Calculated properties

crystal & space group & system & theory & remark & result \\
\hline
ZrTi$_2$Pt$_3$Si$_3$ & P3m1 & +2% biaxial strain in the (0001) plane & PBEsol & - & static permittivity 23.0 \\
Sn3MgSe2Te2 & R3m & - & PET-OMat-S (machine-learned potential) & - & elastic constant C44 15.56 GPa; Poisson's ratio (Hill average) 0.315; longitudinal speed of sound in a polycrystal 2.980 km/s; transverse speed of sound in a polycrystal 1.549 km/s; elastic Debye temperature 168.0 K \\
ordered Cs$_{0.5}$Rb$_{0.5}$PbI$_3$ & Pmn2$_1$ & - & PET-OMat-S+D3(BJ) (machine-learned potential) & - & shear modulus (Hill average) 6.82 GPa; Young's modulus (Hill average) 17.66 GPa; Poisson's ratio (Hill average) 0.295; longitudinal speed of sound in a polycrystal 2.096 km/s; transverse speed of sound in a polycrystal 1.130 km/s; elastic Debye temperature 106.9 K \\
NaLi$_2$LaSb$_2$ & P-3m1 & - & PBEsol & - & elastic constant C33 69.70 GPa; elastic constant C44 35.96 GPa; Poisson's ratio (Hill average) 0.183; longitudinal speed of sound in a polycrystal 4.193 km/s; transverse speed of sound in a polycrystal 2.612 km/s; elastic Debye temperature 297.7 K \\
In$_2$Al$_2$NP$_3$ & P3m1 & - & LAK & doubtful: it includes the strain energy of another functional's geometry & energy of formation -0.44 eV/atom \\
beta-As$_2$Te$_3$ & - & -4.5% uniaxial strain along [0001], other dimensions held & r2SCAN+D3(BJ) & - & lowest optical phonon at the zone centre (negative if imaginary) -38.06 cm⁻¹ \\
HgSiSe & Pmn2$_1$ & - & LDA & - & energy of formation 0.00 eV/atom \\
SrMgSi & P4$_2$/mmc & - & HLE17 & - & density of states within about 0.2 eV of the Fermi level 0.132 states/eV per atom \\
CdHg$_5$S$_4$Te$_2$ & P3m1 & +3% uniaxial strain along [11-20] & Stillinger-Weber (force field) & without LO-TO splitting & top optical phonon 354 cm-1 \\
KSnAlF$_6$ & P1 & - & HSE06+BSE & - & binding energy of the lowest direct exciton 1.394 eV; energy of the lowest bright exciton 4.745 eV; refractive index at 589 nm with excitons 1.746 \\
TiCoAl & I4mm & -1.5% uniaxial strain along [001] & EAM (force field) & doubtful: it relaxed to a cell whose proportions differ from the given one's by over 8% & energy relative to the unstrained cell 0.481 meV/atom; uniaxial stress, positive in tension -0.686 GPa \\
Cs2TeO4 & I-42m & on the lattice of Rb2TeO4 & r2SCAN+D3(BJ)-ATM & - & lowest optical phonon at the zone centre (negative if imaginary) -69.73 cm⁻¹; mean electronic relative permittivity 2.260; long-wavelength refractive index (mean over directions) 1.503; birefringence (extraordinary less ordinary index) -0.019 \\
ordered Hf$_{0.5}$Ti$_{0.5}$Ag$_2$Al & P-6m2 & - & PET-OMat-S (machine-learned potential) & - & elastic constant C44 43.37 GPa; Poisson's ratio (Hill average) 0.327; longitudinal speed of sound in a polycrystal 4.496 km/s; transverse speed of sound in a polycrystal 2.280 km/s; elastic Debye temperature 290.0 K \\
CsBaIrH$_6$ & F-43m & - & PBEsol & doubtful & mean electron mass 1.23 m_e \\
CdSbO2F & P21/m & - & rVV10 & - & hole mass (harmonic mean over directions) 0.948 m_e \\
ordered In$_{0.25}$Ga$_{0.25}$Al$_{0.5}$Sb$_{0.25}$As$_{0.75}$ & Cm & - & r2SCAN & - & density of states within about 0.4 eV of the Fermi level 0.395 states/eV per atom; shear modulus (Hill average) 32.70 GPa; Young's modulus (Hill average) 85.09 GPa; highest zone-centre vibration of the computed cell 268.7 cm⁻¹; Poisson's ratio (Hill average) 0.301; longitudinal speed of sound in a polycrystal 4.449 km/s \\